Calculated properties

r2SCAN+SOC predicts that SrMoS3 (space group Pm-3m, No. 221) (at 3 GPa) has a density of states within about 0.2 eV of the Fermi level of 0.480 states/eV per atom.

r2SCAN+rVV10 predicts that MoAu3 (space group R-3m) (remark: doubtful) has a density of states within about 0.2 eV of the Fermi level of 0.635 states/eV per atom.

WC gives molybdenum tribromide (MoBr3) (space group Pm-3m, No. 221) (remark: not the ground state; doubtful: the result may owe much to the strain of another method's geometry) a density of states within about 0.2 eV of the Fermi level of 1.160 states/eV per atom, a mean Fermi velocity of 2.903 10⁵ m/s, a spin polarisation near the Fermi level of 68.64 % and a largest spin moment on one atom of 1.487 μB.

rMS-RPBEl gives V2IrNi2Si4 (space group P3m1, No. 156) (+2% uniaxial strain along [0001]) a density of states within about 0.2 eV of the Fermi level of 0.427 states/eV per atom, a spin polarisation near the Fermi level of 37.54 % and a largest spin moment on one atom of 0.781 μB.

revTPSS predicts that TaWAl6 (space group C2/m, No. 12) has a density of states within about 0.2 eV of the Fermi level of 0.407 states/eV per atom.

HSE predicts that ordered Ta0.5Nb0.5W (space group Pmmm, No. 47) (+3% biaxial strain in the (001) plane) has a density of states within about 0.2 eV of the Fermi level of 0.553 states/eV per atom and a mean Fermi velocity of 7.978 10⁵ m/s.

HSE predicts that Ta3Ti2W3 (space group Immm) (+1.6% uniaxial strain along [001]) has a density of states within about 0.2 eV of the Fermi level of 0.657 states/eV per atom, an energy relative to the unstrained cell of 2.932 meV/atom and a uniaxial stress, positive in tension of 3.480 GPa.

r²SCAN gives epsilon-ditungsten carbide a density of states within about 0.2 eV of the Fermi level of 0.539 states/eV per atom.